1. gaseous iPr-fmd, name: the neutral radical of the N,N'-diisopropylformamidinato ligand: binary-encounter-Bethe (BEB) theory on Hartree-Fock orbitals with an ωB97M-V threshold (remark: not checked against measurements) electron-impact ionisation rate coefficient for Maxwellian electrons at kT = 2 eV 2.9e-16 m³/s, electron-impact ionisation rate coefficient for Maxwellian electrons at kT = 3 eV 2.7e-15 m³/s, electron-impact ionisation rate coefficient for Maxwellian electrons at kT = 5 eV 2.1e-14 m³/s, electron-impact ionisation rate coefficient for Maxwellian electrons at kT = 10 eV 1.3e-13 m³/s
2. gaseous RuFCl3, name: trichlorofluororuthenium: binary-encounter-Bethe (BEB) theory on Hartree-Fock orbitals with an ωB97M-V threshold (remark: not checked against measurements; Hartree-Fock's electronic state may differ from DFT's; a ground state's spin is unsure) electron-impact ionisation rate coefficient for Maxwellian electrons at kT = 2 eV 2.4e-16 m³/s, electron-impact ionisation rate coefficient for Maxwellian electrons at kT = 3 eV 2.1e-15 m³/s, electron-impact ionisation rate coefficient for Maxwellian electrons at kT = 5 eV 1.5e-14 m³/s, electron-impact ionisation rate coefficient for Maxwellian electrons at kT = 10 eV 8.7e-14 m³/s
3. gaseous MeCpH, name: 1-methylcyclopentadiene: binary-encounter-Bethe (BEB) theory on Hartree-Fock orbitals with an ωB97M-V threshold (remark: not checked against measurements) electron-impact ionisation rate coefficient for Maxwellian electrons at kT = 2 eV 5.5e-16 m³/s, electron-impact ionisation rate coefficient for Maxwellian electrons at kT = 3 eV 3.5e-15 m³/s, electron-impact ionisation rate coefficient for Maxwellian electrons at kT = 5 eV 2e-14 m³/s, electron-impact ionisation rate coefficient for Maxwellian electrons at kT = 10 eV 9.7e-14 m³/s
4. gaseous TiI3, name: titanium triiodide: binary-encounter-Bethe (BEB) theory on Hartree-Fock orbitals with an ωB97M-V threshold (remark: not checked against measurements; its ionization threshold is unsure; Hartree-Fock's electronic state may differ from DFT's) electron-impact ionisation rate coefficient for Maxwellian electrons at kT = 2 eV 8.4e-16 m³/s, electron-impact ionisation rate coefficient for Maxwellian electrons at kT = 3 eV 6.4e-15 m³/s, electron-impact ionisation rate coefficient for Maxwellian electrons at kT = 5 eV 3.7e-14 m³/s, electron-impact ionisation rate coefficient for Maxwellian electrons at kT = 10 eV 1.6e-13 m³/s
5. gaseous InMe2(NH2), name: amidodimethylindium: binary-encounter-Bethe (BEB) theory on Hartree-Fock orbitals with an ωB97M-V threshold (remark: not checked against measurements) electron-impact ionisation rate coefficient for Maxwellian electrons at kT = 2 eV 5.7e-16 m³/s, electron-impact ionisation rate coefficient for Maxwellian electrons at kT = 3 eV 3.7e-15 m³/s, electron-impact ionisation rate coefficient for Maxwellian electrons at kT = 5 eV 2.1e-14 m³/s, electron-impact ionisation rate coefficient for Maxwellian electrons at kT = 10 eV 9.7e-14 m³/s
6. gaseous LaCp3, name: tris(cyclopentadienyl)lanthanum: binary-encounter-Bethe (BEB) theory on Hartree-Fock orbitals with an ωB97M-V threshold (remark: not checked against measurements; its ionization threshold is unsure; Hartree-Fock's electronic state may differ from DFT's) electron-impact ionisation rate coefficient for Maxwellian electrons at kT = 2 eV 2.1e-15 m³/s, electron-impact ionisation rate coefficient for Maxwellian electrons at kT = 3 eV 1.2e-14 m³/s, electron-impact ionisation rate coefficient for Maxwellian electrons at kT = 5 eV 6.4e-14 m³/s, electron-impact ionisation rate coefficient for Maxwellian electrons at kT = 10 eV 2.8e-13 m³/s
7. gaseous AuMe(C2H4), name: (ethylene)(methyl)gold: binary-encounter-Bethe (BEB) theory on Hartree-Fock orbitals with an ωB97M-V threshold (remark: not checked against measurements; Hartree-Fock's electronic state may differ from DFT's) electron-impact ionisation rate coefficient for Maxwellian electrons at kT = 2 eV 4.4e-16 m³/s, electron-impact ionisation rate coefficient for Maxwellian electrons at kT = 3 eV 3.2e-15 m³/s, electron-impact ionisation rate coefficient for Maxwellian electrons at kT = 5 eV 2e-14 m³/s, electron-impact ionisation rate coefficient for Maxwellian electrons at kT = 10 eV 9.9e-14 m³/s
8. gaseous nPr, name: propyl radical: binary-encounter-Bethe (BEB) theory on Hartree-Fock orbitals with an ωB97M-V threshold (remark: not checked against measurements) electron-impact ionisation rate coefficient for Maxwellian electrons at kT = 2 eV 2.4e-16 m³/s, electron-impact ionisation rate coefficient for Maxwellian electrons at kT = 3 eV 1.6e-15 m³/s, electron-impact ionisation rate coefficient for Maxwellian electrons at kT = 5 eV 1e-14 m³/s, electron-impact ionisation rate coefficient for Maxwellian electrons at kT = 10 eV 5.5e-14 m³/s